Computed values

C₂₃H₁₃NO₂ (P2₁/m, #11)
functional: r2SCAN+rVV10
avg. Bader vol. (C): 10.3 Å3
avg. Bader vol. (H): 6.4 Å3
avg. Bader vol. (O): 18.1 Å3
avg. Bader vol. (N): 14.3 Å3